Simulation summary

Brittle cleavage along a (111) sheet of V solutes occupying Rh lattice sites in Rh [Fm-3m, No. 225] (4.0 V atoms/nm² (1 per 4 primitive surface cells), charge-neutral supercell, cleaved between atomic layers 2.19 Å apart) was studied in r²SCAN+rVV10 on r²SCAN geometries (remark: not checked against measurements; r2SCAN probably overstates the clean faces' magnetism), where its change in the rigid work of separation per V atom (from the pure crystal's) equals 0.48 eV, its peak traction (in rigid separation, estimated at r2SCAN's peak opening) equals 38.1 GPa and its relative change in the peak traction (from the pure crystal's, estimated at r2SCAN's peak opening) equals 2.9 %.